CHNH_ads on ruthenium (0001) / rev-vdW-DF2 / shortest bond from adsorbate C to surface Ru 2.02 Å / shortest bond from adsorbate N to surface Ru 2.08 Å / C-H bond length within the adsorbate 1.10 Å / C-N bond length within the adsorbate 1.37 Å / N-H bond length within the adsorbate 1.03 Å